{"compound": "a-HfO2 with a surface OH coverage of 6.7 per nm²", "system": "reaction [CH3S]* + HfCp(NMe2)3 → NMe2* + [CH3S]Hf(C5H5)(NMe2)2 (HfCp(NMe2)3 = (cyclopentadienyl)tris(dimethylamido)hafnium) at a full inhibitor layer of methanethiol (bound by MeSH + OH* → CH3S* + H2O; 3.3 per nm²), less one molecule per cell,, cell footprint 1.19 nm², gas pressure set to 10 Pa", "method": "transition-state theory on optB88-vdW//r²SCAN+rVV10", "remark": "not checked against measurements; one patch of a glass that a learned potential made; with estimated vibrations", "log10(k/s⁻¹) from the adsorbed state at 250 °C": -1.9}